Simulation summary

bare α-Al2O3(0001), surface Al atom (bonded to 5 O; 1.5 Å below the adsorbate-free surface's top heavy atom; one of 2 alike) beside reacted SiHCl3 (split into Cl2HSi (on Al and O) and Cl (on Al)), coverage 0.73 per nm²
functional: PBEsol ΔSCF on r2SCAN+rVV10 geometries
remark: its lab check passed, but had no case like this; its calibration, in a metal, may not carry over; other products may be lower
BE(Al 2p3/2) relative to E_vac of the surface prior to adsorption (single-line experimental calibration): 78.69 eV